Q: What does r²SCAN+rVV10 give for the etch step (*O)2SiF2 + CF2(g) → (*O)SiF2-CF2-*O (CF2 inserting into the Si-O back bond) on amorphous SiO2 with 4.1 × 10¹⁴ F atoms/cm² (site with one Si initially coordinated to two F (1.56, 1.58 Å) and two O (1.60, 1.61 Å), cleavage of its 1.61 Å bond, 1.45 nm² surface cell) (remark: one patch of a glass that a learned potential made; one site of one small amorphous model; the surface is metastable, as it has a lower form; charges from the smooth valence density)?
A: The transition-state Bader charge summed over all atoms of the incoming gas is -0.19 e and the overall Bader (AIM) charge on the atoms of gas-phase origin with the products adsorbed on the surface is -0.12 e.